| compound | symmetry | system | functional | remark | result | measured |
|---|---|---|---|---|---|---|
| ScGa2 | Imma | - | DFT-r2SCAN | - | phonon energy at 50% accumulation of the 77 K electrical resistivity 15 meV | - |
| Ca2BN2Cl | Pnma | - | DFT-r2SCAN | - | hull distance 0.0 meV per atom; cohesive energy 5.30 eV atom⁻¹; volumetric mass density 2.52 g/cc | Ca2BN2Cl (orthorhombic): density = 2.5 g/cm³ (from X-ray cell) |
| CsAlSiO4 | Pna2_1 | - | DFT-r2SCAN | signs depend on the cell's orientation | electronic term of the EO tensor element r42 0.18 pm/V; electronic term of the EO tensor element r23 0.18 pm/V; electronic term of the EO tensor element r51 0.01 pm/V; electronic term of the EO tensor element r33 -0.15 pm/V; electronic term of the EO tensor element r13 0.01 pm/V | - |
| DyNiSb | F-43m | - | DFT-r2SCAN | - | average on-site force constant of Dy 152 N/m; average on-site force constant of Ni 90 N/m; average on-site force constant of Sb 146 N/m | - |
| Ba3Se4I2 | C2/c | T = 300 K | r2SCAN+rVV10 | - | 3rd-order/2nd-order force ratio in percent for thermal displacements with classical statistics 24; percent of heat-carrying phonon scattering due to four-phonon processes 16; Wigner coherence term as a percentage of total κ_L 25 | - |
| ordered Sc0.25Ga0.75N | Cm | - | DFT-r2SCAN | - | F_vib including zero-point energy at 50 K 75 meV per atom; F_vib including zero-point energy at 100 K 74 meV per atom; F_vib including zero-point energy at 200 K 67 meV per atom; F_vib including zero-point energy at 298 K 53 meV per atom; F_vib including zero-point energy at 600 K -23 meV per atom; F_vib including zero-point energy at 1000 K -179 meV per atom | - |
| TlSe-type KInS2 | - | T = 300 K | DFT-r2SCAN | - | frequency at 50% cumulative lattice thermal conductivity for 100 nm grains 60 cm-1; frequency at 90% cumulative lattice thermal conductivity for 100 nm grains 133 cm-1 | - |
| AgV2F12 | P-1 | - | r2SCAN+rVV10 and HSE06 | - | maximum polar-mode LO frequency ω_LO 825 cm-1 | - |
| Sc2Rh5SiB2 | P4/mbm | - | HSE06 + SOC | - | n_i(300 K) 5.4e+21 cm⁻³; n_i(600 K) 5.4e+21 cm⁻³; n_i(900 K) 5.4e+21 cm⁻³ | - |
| YGaF6 | Fm-3m | n-type conduction | r2SCAN + SOC | - | Seebeck coefficient (1e+18 cm⁻³ doping, 600 K) -520 μV/K; Seebeck coefficient (1e+19 cm⁻³ doping, 600 K) -323 μV/K; Seebeck coefficient (1e+20 cm⁻³ doping, 600 K) -144 μV/K | - |
| cubic zinc sulfide | - | 2p3/2 core orbital of sulfur | DFT-HSE06 | - | core-electron binding energy (CEBE) measured from the VB top 160.31 eV | - |
| CaCr(PO4)2 | C2/m | - | r2SCAN+U | has imaginary modes; without LO-TO splitting | top zone-centre optical mode 1180 cm-1 | - |
| Mg2HgSe3 | Cc | - | r2SCAN+rVV10 and r2SCAN | - | peak electromechanical coupling k² of the shear thickness mode 3.7 %; highest transverse thin-film piezoelectric coefficient e_31,f 0.31 C/m²; energy harvesting figure of merit in the optimum orientation 1.1 GPa | - |
| GaCr3TiSe8 | R3m | at 300 K | DFT-r2SCAN | - | lattice thermal conductivity along the a axis within a single 100 nm grain 3.8 W/m·K; b-axis lattice thermal conductivity of a single 100 nm grain 3.8 W/m·K; phonon thermal conductivity in the c direction inside one 100 nm grain 3.4 W/m·K | - |
| wurtzite beryllium selenide | - | - | DFT-r2SCAN | - | average LO phonon energy 71 meV | - |
| K2Ca3Si3O10 | C2/c | - | DFT-r2SCAN | - | constant-volume specific heat (Cv, 298 K) 0.735 kJ/(kg K) | - |